Benchmark for U2Cr3Si (P63/mmc)

### Lattice constant c
| source | value | notes |
|---|---|---|
| DFT (r2SCAN) | 8.053 Å | calculated |
| expt. | 8.265 Å | MgZn2 type |

### Lattice constant a
| source | value | notes |
|---|---|---|
| DFT (r2SCAN) | 5.079 Å | calculated |
| expt. | 5.125 Å | MgZn2 type |